formula  case  method  remark  mean phonon-defect scattering rate from the mass change alone (2 THz) [ns⁻¹]  mean phonon-defect scattering rate from the mass change alone (3 THz) [ns⁻¹]  mean phonon-defect scattering rate from the mass change alone (4 THz) [ns⁻¹]  mean phonon-defect scattering rate from the mass change alone (6 THz) [ns⁻¹]  mean phonon-defect scattering rate from the mass change alone (8 THz) [ns⁻¹]  mean phonon-defect scattering rate from the mass change alone (12 THz) [ns⁻¹]
3C-carborundum  carbon-site platinum (Pt_C), charge +1, 1 unpaired electron, no free-carrier scattering, 1e20 defects/cm³  r2SCAN + T-matrix and Boltzmann transport  this method missed its lab check on dopants that give free carriers; leaves out scattering by the defect's spin or reorientation  4.7  65  860  130  65  79